First-principles data

* amorphous Hf0.71Si0.29O0.94N0.71: r2SCAN with HSE06's shift (remark: a learned potential made the glass) calculated Tauc gap 3.839 eV, index of refraction at 633 nm 2.230
* amorphous Hf44Ba27Si20Al9 oxide: r2SCAN with HSE06's shift (remark: a learned potential made the glass) calculated Tauc gap 5.714 eV, index of refraction at 633 nm 1.821
* amorphous Ta2O5–ZrO2 (35.1 mol% Ta2O5, 64.9 mol% ZrO2): r2SCAN with HSE06's shift (remark: a learned potential made the glass) calculated Tauc gap 4.784 eV, index of refraction at 633 nm 2.157
* amorphous SiO2–Al2O3–B2O3 (75 mol% SiO2, 16.9 mol% Al2O3, 8.1 mol% B2O3): r2SCAN with HSE06's shift (remark: a learned potential made the glass) calculated Tauc gap 6.971 eV, index of refraction at 633 nm 1.509
* amorphous Ge39Se33Sb28: r2SCAN with HSE06's shift (remark: a learned potential made the glass; this method failed a lab check: Tauc gap, between like materials) calculated Tauc gap 0.507 eV
* amorphous B2O3–Al2O3–MgO–SiO2 (44.4 mol% B2O3, 14.3 mol% Al2O3, 28.6 mol% MgO, 12.7 mol% SiO2): r2SCAN with HSE06's shift (remark: a learned potential made the glass) calculated Tauc gap 6.904 eV, index of refraction at 633 nm 1.556
* amorphous Si0.59Al0.41O1.26N0.36: r2SCAN with HSE06's shift (remark: a learned potential made the glass) calculated Tauc gap 5.685 eV, index of refraction at 633 nm 1.663
* amorphous Si62B38 oxynitride with 54% N: r2SCAN with HSE06's shift (remark: a learned potential made the glass) calculated Tauc gap 5.046 eV, index of refraction at 633 nm 1.744
* amorphous Si54B28Ca18 oxide: r2SCAN with HSE06's shift (remark: a learned potential made the glass) calculated Tauc gap 7.146 eV, index of refraction at 633 nm 1.534
* amorphous Te69Ge20Sb11: r2SCAN with HSE06's shift (remark: a learned potential made the glass; this method failed a lab check: Tauc gap, between like materials) calculated Tauc gap 0.567 eV
* amorphous Zr0.73Hf0.27O0.82N0.79: r2SCAN with HSE06's shift (remark: a learned potential made the glass) calculated Tauc gap 3.099 eV, index of refraction at 633 nm 2.558
* amorphous Y2O3–Al2O3–HfO2 (51.4 mol% Y2O3, 35.5 mol% Al2O3, 13.1 mol% HfO2): r2SCAN with HSE06's shift (remark: a learned potential made the glass) calculated Tauc gap 5.618 eV, index of refraction at 633 nm 1.885
* amorphous B49Si40P11 oxide: r2SCAN with HSE06's shift (remark: a learned potential made the glass) calculated Tauc gap 7.899 eV, index of refraction at 633 nm 1.483
* amorphous SiO2–B2O3 (71 mol% SiO2, 29 mol% B2O3): r2SCAN with HSE06's shift (remark: a learned potential made the glass) calculated Tauc gap 8.089 eV, index of refraction at 633 nm 1.476
* amorphous S30Se28Ge27Te15: r2SCAN with HSE06's shift (remark: a learned potential made the glass; this method failed a lab check: Tauc gap, between like materials) calculated Tauc gap 1.652 eV
* amorphous Sb38Te46Se16: r2SCAN with HSE06's shift (remark: a learned potential made the glass; this method failed a lab check: Tauc gap, between like materials) calculated Tauc gap 0.816 eV
* amorphous Si61Al39 oxynitride with 47% N: r2SCAN with HSE06's shift (remark: a learned potential made the glass) calculated Tauc gap 5.260 eV, index of refraction at 633 nm 1.794
* amorphous TiO2–Bi2O3–Ga2O3 (70.1 mol% TiO2, 19.5 mol% Bi2O3, 10.4 mol% Ga2O3): r2SCAN with HSE06's shift (remark: a learned potential made the glass) calculated Tauc gap 3.733 eV, index of refraction at 633 nm 2.350
* amorphous Al2O3-SiO2-Ta2O5 (molar ratio 77.3:18.2:4.5): r2SCAN with HSE06's shift (remark: a learned potential made the glass) calculated Tauc gap 5.014 eV, index of refraction at 633 nm 1.684
* amorphous Ta16Ti12Te72 oxide: r2SCAN with HSE06's shift (remark: a learned potential made the glass) calculated Tauc gap 3.616 eV, index of refraction at 633 nm 2.218
* amorphous Si15As6Se79: r2SCAN with HSE06's shift (remark: a learned potential made the glass; this method failed a lab check: Tauc gap, between like materials) calculated Tauc gap 1.708 eV
* amorphous La0.4Zr0.32Hf0.28O1.26N0.36: r2SCAN with HSE06's shift (remark: a learned potential made the glass) calculated Tauc gap 3.797 eV, index of refraction at 633 nm 2.237
* amorphous HfO2-Y2O3 (molar ratio 94.7:5.3): r2SCAN with HSE06's shift (remark: a learned potential made the glass) calculated Tauc gap 5.430 eV, index of refraction at 633 nm 2.098
* amorphous Ge37Te33Ga30: r2SCAN with HSE06's shift (remark: a learned potential made the glass; this method failed a lab check: Tauc gap, between like materials) calculated Tauc gap 0.726 eV
* amorphous Si77Y23 oxide: r2SCAN with HSE06's shift (remark: a learned potential made the glass) calculated Tauc gap 6.649 eV, index of refraction at 633 nm 1.594
* amorphous Y0.6Sr0.4O1.15N0.1: r2SCAN with HSE06's shift (remark: a learned potential made the glass) calculated Tauc gap 3.516 eV, index of refraction at 633 nm 1.991
* amorphous B2O3–SiO2 (33.3 mol% B2O3, 66.7 mol% SiO2): r2SCAN with HSE06's shift (remark: a learned potential made the glass) calculated Tauc gap 8.157 eV, index of refraction at 633 nm 1.462
* amorphous Zr0.56Hf0.37La0.07O1.09N0.59: r2SCAN with HSE06's shift (remark: a learned potential made the glass) calculated Tauc gap 3.410 eV, index of refraction at 633 nm 2.411
* amorphous P10Se90: r2SCAN with HSE06's shift (remark: a learned potential made the glass; this method failed a lab check: Tauc gap, between like materials) calculated Tauc gap 1.417 eV
* amorphous Ge5S81Te14: r2SCAN with HSE06's shift (remark: a learned potential made the glass; this method failed a lab check: Tauc gap, between like materials) calculated Tauc gap 1.369 eV
* amorphous SiO2-MgO-GeO2 (molar ratio 78:14:8): r2SCAN with HSE06's shift (remark: a learned potential made the glass) calculated Tauc gap 5.795 eV, index of refraction at 633 nm 1.510
* amorphous ZrO2–MgO (56 mol% ZrO2, 44 mol% MgO): r2SCAN with HSE06's shift (remark: a learned potential made the glass) calculated Tauc gap 5.368 eV, index of refraction at 633 nm 2.000